DFT results

| Crystal | Symmetry | Case | Method | Remark | Result |
|---|---|---|---|---|---|
| amorphous InGaZnO<sub>4</sub> with 6.9 OH groups per square nanometer | - | reaction O-H* + O-Hf(NEtMe)3* → (O)2Hf(NEtMe)2* + HNEtMe (later ligand exchange; following O-H* + Hf(NEtMe)4 → O-Hf(NEtMe)3* + HNEtMe; the grafted Hf is bonded to two O of the surface), 1.16 nm² cell | HSE06-D3(BJ)//r2SCAN+rVV10 | r2SCAN+rVV10 missed its lab check on barriers; a higher saddle may lie on the way; may be largely strain; one patch of a glass that a learned potential made; other bonds change too | overall barrier (largest rise from any state to a later one, desorption included) 2.48 eV |
| diamond cubic Si | #227 | S diffusing interstitially, path: the lowest for long-range travel, charge 0 | HSE06 | - | migration barrier 1.53 eV |
| reaction TiI4* + SiH3* → TiI3* + SiH3I* on the Si/Ti-terminated Ti5Si3(0001) surface | - | - | RPBE//rev-vdW-DF2 | this method puts whole depositions too far uphill; its magnetic state may differ from rev-vdW-DF2's; the program warned about an electronic state; an adsorbate has partly split | reaction energy (each species adsorbed separately) -0.98 eV |
| amorphous SiO<sub>2</sub> bearing 4.1 OH groups per square nanometer | - | Hf atom (in C3H9HfNO; bonded to O and N, and to 2 O of the surface) of the adsorbed product of the step (O)2Hf(NEtMe)2* + H2O → (O)2Hf(NEtMe)(OH)* + HNEtMe (earlier: Hf(NEtMe)4 binds at O-H and loses NEtMe as HNEtMe, then the grafted group loses NEtMe as HNEtMe to another O-H), coverage 0.69 per nm² | r2SCAN on r2SCAN+rVV10 geometries | one small patch, and a learned potential made the glass; the surface is metastable, as it has a lower form; the product may have lower forms | Bader charge of Hf (ground state) 2.53 e; Bader charge of Hf (with the core hole, counting its charge) 2.65 e; adsorbate's gain of Bader electrons with the core hole (which overstates the charge transfer) 0.36 |